Simulation summary

Q: What does r²SCAN+rVV10 give for non-polar orthorhombic (Pbcn) Hf0.5Zr0.5O2 with Sc on 6.25% of the cation sites, compensating vacancies on 1.56% of the O sites and uncompensated vacancies on 1.56% of the O sites (stress-free, one quasi-random Hf15Zr15Sc2O62 cell) (remark: not checked against measurements; a structure wasn't relaxed in its final electronic state; an electronic state is unsure)?
A: The shortest edge of the pseudocubic cell is 4.980 Å, the middle edge of the pseudocubic cell is 5.190 Å and the longest edge of the pseudocubic cell is 5.634 Å.

Task: estimate the r2SCAN result for O-deficient, Fe-doped monoclinic Hf₀.₅Zr₀.₅O₂ (P21/c), 12.5% of cation sites holding Fe and 3.12% of O sites empty for charge neutrality (fully relaxed, single Hf₁₄Zr₁₄Fe₄O₆₂ SQS) (remark: not checked against measurements).
Answer: shortest edge of the pseudocubic cell 5.122 Å, middle edge of the pseudocubic cell 5.166 Å and longest edge of the pseudocubic cell 5.311 Å

Task: estimate the PBEsol result for O-deficient, Sc-doped monoclinic Hf₀.₅Zr₀.₅O₂ (P21/c), 12.5% of cation sites holding Sc and 3.12% of O sites empty for charge neutrality (epitaxially strained to the (111) plane of the polar phase at +2% biaxial strain, in its own lowest-energy orientation, single Hf₁₄Zr₁₄Sc₄O₆₂ SQS) (remark: not checked against measurements).
Answer: shortest edge of the pseudocubic cell 4.961 Å, middle edge of the pseudocubic cell 5.104 Å and longest edge of the pseudocubic cell 5.309 Å

Task: estimate the r²SCAN+rVV10 result for polar Pca2₁ Hf₀.₅Zr₀.₅O₂ containing Gd on 6.25% of cation sites together with compensating O-site vacancies on 1.56% of O sites (epitaxially strained to the (111) plane of the polar phase at -1% biaxial strain, in its own lowest-energy orientation, single Hf₁₅Zr₁₅Gd₂O₆₃ SQS) (remark: not checked against measurements).
Answer: shortest edge of the pseudocubic cell 5.043 Å, middle edge of the pseudocubic cell 5.087 Å and longest edge of the pseudocubic cell 5.240 Å

Q: What does LDA give for Al,Ta co-doped antipolar orthorhombic Pbca ZrO₂ with 6.25% Al and 6.25% Ta on the cation sites (fully relaxed, single Zr₂₈Al₂Ta₂O₆₄ SQS) (remark: not checked against measurements)?
A: The shortest edge of the pseudocubic cell is 4.952 Å, the middle edge of the pseudocubic cell is 5.003 Å and the longest edge of the pseudocubic cell is 5.178 Å.

Q: What does HSE06 give for (Gd, Nb)-codoped t-ZrO₂ (P42/nmc) with dopants on 12.5% and 12.5% of cation sites, respectively (fully relaxed, single Zr₂₄Gd₄Nb₄O₆₄ SQS) (remark: not checked against measurements)?
A: The shortest edge of the pseudocubic cell is 5.118 Å, the middle edge of the pseudocubic cell is 5.133 Å and the longest edge of the pseudocubic cell is 5.214 Å.

Task: estimate the r²SCAN+rVV10 result for Ge:Hf₀.₅Zr₀.₅O₂, tetragonal P42/nmc, 6.25% cation-site substitution with 1.56% O-site vacancies that are not charge-compensated (fully relaxed, single Hf₁₅Zr₁₅Ge₂O₆₃ SQS) (remark: not checked against measurements; the tetragonal cell is distorted, and is tetragonal only on average).
Answer: shortest edge of the pseudocubic cell 5.063 Å, middle edge of the pseudocubic cell 5.066 Å and longest edge of the pseudocubic cell 5.194 Å

Q: What does r²SCAN+rVV10 give for monoclinic (P21/c) Hf0.5Zr0.5O2 with Eu on 18.8% of the cation sites and compensating vacancies on 4.69% of the O sites (stress-free, one quasi-random Hf13Zr13Eu6O61 cell) (remark: not checked against measurements)?
A: The shortest edge of the pseudocubic cell is 5.206 Å, the middle edge of the pseudocubic cell is 5.231 Å and the longest edge of the pseudocubic cell is 5.343 Å.

Task: estimate the LDA result for ZrO₂ + 3.12 at.% Sr (cation basis), orthorhombic Pbca, antipolar, with 1.56% of O sites empty to balance the dopant charge (epitaxially strained to the (111) plane of the polar phase at -2% biaxial strain, in its own lowest-energy orientation, single Zr₃₁SrO₆₃ SQS) (remark: not checked against measurements).
Answer: shortest edge of the pseudocubic cell 4.967 Å, middle edge of the pseudocubic cell 5.025 Å and longest edge of the pseudocubic cell 5.181 Å

Task: estimate the r²SCAN+rVV10 result for t-phase (P42/nmc) ZrO₂ with Gd and Ti dopants on 6.25% and 3.12% of the cation sites and compensating vacancies on 1.56% of the O sublattice (fully relaxed, single Zr₂₉Gd₂TiO₆₃ SQS) (remark: not checked against measurements).
Answer: shortest edge of the pseudocubic cell 5.105 Å, middle edge of the pseudocubic cell 5.105 Å and longest edge of the pseudocubic cell 5.178 Å

Q: What does LDA give for monoclinic (P21/c) ZrO2 with Ge on 6.25% of the cation sites (clamped to the polar phase's (001) plane at -1% biaxial strain, in its own lowest orientation, one quasi-random Zr30Ge2O64 cell) (remark: not checked against measurements)?
A: The shortest edge of the pseudocubic cell is 4.948 Å, the middle edge of the pseudocubic cell is 5.176 Å and the longest edge of the pseudocubic cell is 5.269 Å.

Task: estimate the LDA result for antipolar orthorhombic (Pbca) ZrO2 with Ge on 12.5% of the cation sites, with the dopants filling adjacent cation planes in turn, normal to the polar phase's c axis (Zr₂₈Ge₄O₆₄ supercell, cell shape and volume relaxed to zero stress) (remark: not checked against measurements).
Answer: shortest edge of the pseudocubic cell 4.970 Å, middle edge of the pseudocubic cell 4.975 Å and longest edge of the pseudocubic cell 5.188 Å

Task: estimate the PBEsol result for Sr-doped m-ZrO₂ (P21/c, 6.25% cation substitution, charge-compensating vacancies at 3.12% of O sites, dopants sequentially filling neighboring cation planes normal to the polar-phase b axis) (Zr₃₀Sr₂O₆₂ supercell, cell shape and volume relaxed to zero stress) (remark: not checked against measurements).
Answer: shortest edge of the pseudocubic cell 5.135 Å, middle edge of the pseudocubic cell 5.240 Å and longest edge of the pseudocubic cell 5.312 Å

Task: estimate the r²SCAN+rVV10 result for tetragonal (P42/nmc) HfO2 with In on 3.12% of the cation sites and Ta on 3.12% of the cation sites (stress-free, one quasi-random Hf30InTaO64 cell) (remark: not checked against measurements).
Answer: shortest edge of the pseudocubic cell 5.051 Å, middle edge of the pseudocubic cell 5.052 Å and longest edge of the pseudocubic cell 5.187 Å

Q: What does LDA give for antipolar o-Hf₀.₅Zr₀.₅O₂ (Pbca) with Ti substituted at 6.25% of the cation sites (epitaxially strained to the (001) plane of the polar phase at +3% biaxial strain, in its own lowest-energy orientation, single Hf₁₅Zr₁₅Ti₂O₆₄ SQS) (remark: not checked against measurements)?
A: The shortest edge of the pseudocubic cell is 4.824 Å, the middle edge of the pseudocubic cell is 5.125 Å and the longest edge of the pseudocubic cell is 5.341 Å.

Q: What does LDA give for O-deficient Sc-doped monoclinic HfO₂ (P21/c), 6.25% of cations replaced by Sc, 1.56% of O sites vacant to balance the dopant and 3.12% more vacant and uncompensated (fully relaxed, single Hf₃₀Sc₂O₆₁ SQS) (remark: not checked against measurements)?
A: The shortest edge of the pseudocubic cell is 5.048 Å, the middle edge of the pseudocubic cell is 5.130 Å and the longest edge of the pseudocubic cell is 5.200 Å.